Task: estimate the r2SCAN+rVV10 result for the reaction Hf-N-H* + Ti(NMe2)4 → Hf-N-Ti(NMe2)3* + HNMe2 (next cycle's ligand exchange; following N-H* + HfCl4 → N-HfCl3* + HCl and then N-HfCl3* + NH3 → N-HfCl2(NH2)* + HCl and then N-HfCl2(NH2)* + NH3 → N-HfCl(NH2)2* + HCl and then N-HfCl(NH2)2* + NH3 → N-Hf(NH2)3* + HCl; the grafted Hf is bonded to one N and two NH2 of the surface) on β-Si3N4(0001) with 6.0 NH2 and 6.0 NH per nm² (1.50 nm² cell).
Answer: r(Ti-N), bond formed, in the product geometry 1.91 Å